We ran r2SCAN+U on Co2O3 [No. 12] and found that its shear elastic modulus is 63.4 GPa and its modulus of elasticity in tension is 166 GPa.
We ran r²SCAN on La4NiPtSb4 [No. 11] and found that its shear elastic modulus is 35 GPa and its modulus of elasticity in tension is 90 GPa.
When P8Cl [No. 12] is calculated with r2SCAN+rVV10, the shear elastic modulus is 16 GPa and the modulus of elasticity in tension is 42 GPa.
When GdIr2Pt3 [No. 191] is calculated with r²SCAN, the shear elastic modulus is 87 GPa and the modulus of elasticity in tension is 231 GPa.
We ran r²SCAN on LaRhSb [Pnma] and found that its shear elastic modulus is 37 GPa and its modulus of elasticity in tension is 99 GPa.
We ran r²SCAN on YAl4C4 [No. 164] and found that its shear elastic modulus is 97 GPa and its modulus of elasticity in tension is 243 GPa.
We ran r²SCAN on SrCa2SnO [No. 123] and found that its shear elastic modulus is 46 GPa and its modulus of elasticity in tension is 109 GPa.
We ran r²SCAN on ScTiNbB6 [No. 187] and found that its shear elastic modulus is 253 GPa and its modulus of elasticity in tension is 568 GPa.
When LaPdAuSn2 [No. 129] is calculated with r²SCAN, the shear elastic modulus is 24 GPa and the modulus of elasticity in tension is 68 GPa.
When NiAlBO4 [No. 62] is calculated with r2SCAN+U, the shear elastic modulus is 123 GPa and the modulus of elasticity in tension is 308 GPa.
We ran r²SCAN on Li2BeSi [F-43m] and found that its shear elastic modulus is 66 GPa and its modulus of elasticity in tension is 148 GPa.
When Rh8Cd5Sn3 [No. 221] is calculated with r²SCAN, the shear elastic modulus is 69 GPa and the modulus of elasticity in tension is 182 GPa.
When LiSmB4O8 [No. 18] is calculated with r2SCAN+rVV10, the shear elastic modulus is 43 GPa and the modulus of elasticity in tension is 108 GPa.
When Li6OS2 [No. 225] is calculated with GGA-PBE, the shear elastic modulus is 23 GPa and the modulus of elasticity in tension is 57 GPa.
When Ti2FeN [No. 194] is calculated with r²SCAN, the shear elastic modulus is 69 GPa and the modulus of elasticity in tension is 177 GPa.
We ran GGA-PBE on HoAl3 [No. 166] and found that its shear elastic modulus is 51.6 GPa and its modulus of elasticity in tension is 126 GPa.
When Tl2PdTe2 [Pbam] is calculated with r2SCAN+rVV10, the shear elastic modulus is 10.8 GPa and the modulus of elasticity in tension is 29.5 GPa.
We ran r2SCAN+rVV10 on PbMg2Se3 [P-3m1] and found that its shear elastic modulus is 37 GPa and its modulus of elasticity in tension is 92 GPa.
We ran r²SCAN on BeHfO3 [No. 167] and found that its shear elastic modulus is 111 GPa and its modulus of elasticity in tension is 285 GPa.
When HfGa3 [No. 139] is calculated with GGA-PBE, the shear elastic modulus is 62 GPa and the modulus of elasticity in tension is 154 GPa.
We ran r²SCAN on Tc2N [P63/mmc] and found that its shear elastic modulus is 181 GPa and its modulus of elasticity in tension is 466 GPa.
When NaSi2As2 [No. 12] is calculated with r²SCAN, the shear elastic modulus is 19 GPa and the modulus of elasticity in tension is 50 GPa.
We ran r²SCAN on NbNi2 [No. 71] and found that its shear elastic modulus is 54 GPa and its modulus of elasticity in tension is 150 GPa.
When LiNiCuGa [No. 216] is calculated with r²SCAN, the shear elastic modulus is 43 GPa and the modulus of elasticity in tension is 115 GPa.